Within r2SCAN meta-GGA, elpasolite Cs2NaScF6 in Fm-3m (remark: The zero-point shift is larger than 1.5 eV, far beyond any that we have tested, so it's doubtful) is found to have a temperature derivative of the conduction band minimum energy at 300 K without thermal expansion of -1.73 meV/K, a fixed-lattice zero-point renormalisation of the conduction band edge of -851 meV and a CBM renormalization at 300 K without thermal expansion of -1131 meV.
The Pt 4f core level of Pt8Al21 in #88 (reference: platinum, in space group 225) was studied in r2SCAN meta-GGA, where its binding energy relative to the Fermi level equals 73.11 eV, its chemical shift of the core level equals 2.04 eV, its initial-state core-level shift equals 1.22 eV and its screening correction to the initial-state core-level shift equals 0.82 eV.
Positive charge carriers (holes) in Nb2Rh2InSb in #122 was studied in HSE06 with spin–orbit coupling, where its Seebeck coefficient S at T = 600 K and doping concentration 1e+18 cm⁻³ equals 532 μV/K, its Seebeck coefficient S at T = 600 K and doping concentration 1e+19 cm⁻³ equals 339 μV/K, its Seebeck coefficient S at T = 600 K and doping concentration 1e+20 cm⁻³ equals 174 μV/K and its Seebeck coefficient S at T = 600 K and doping concentration 1e+21 cm⁻³ equals 62 μV/K.
Positive charge carriers (holes) in santite (KB5O6(OH)4·2H2O) was studied in HSE06 with spin–orbit coupling (remark: The holes are so heavy that they may hop rather than move in bands, which the calculation assumes), where its (S²σ/τ)_max at T = 300 K equals 3.8 ×10¹⁰ W/(m K² s), its (S²σ/τ)_max at T = 600 K equals 3.3 ×10¹⁰ W/(m K² s) and its (S²σ/τ)_max at T = 900 K equals 3.2 ×10¹⁰ W/(m K² s).
Holes in CaTi4O9 in P4/n was studied in HSE06 with spin–orbit coupling, where its Seebeck coefficient S at T = 600 K and doping concentration 1e+18 cm⁻³ equals 816 μV/K, its Seebeck coefficient S at T = 600 K and doping concentration 1e+19 cm⁻³ equals 618 μV/K, its Seebeck coefficient S at T = 600 K and doping concentration 1e+20 cm⁻³ equals 419 μV/K and its Seebeck coefficient S at T = 600 K and doping concentration 1e+21 cm⁻³ equals 220 μV/K.
KY2CuS4 in #63 (calculated at 600 K) was studied in r2SCAN meta-GGA, where its wavenumber below which modes carry 50% of the heat in a polycrystal with 100 nm grains equals 57 cm-1 and its wavenumber below which modes carry 90% of the heat in a polycrystal with 100 nm grains equals 142 cm-1.
Within r²SCAN+rVV10, trirhenium nonabromide in #166 is found to have a maximum phonon frequency of 279 cm-1, a maximum longitudinal phonon frequency at the Gamma point of 279 cm-1, a mean phonon frequency of 145 cm-1, a first-moment Debye temperature of 279 K, a largest phonon band gap of 22 cm-1 and a vibrational zero-point energy of 27.0 meV per atom.
BaPt3Cu2 in #191 was studied in PBEsol with spin–orbit coupling, where its electrical resistivity at 300 K equals 32.0 μΩ-cm.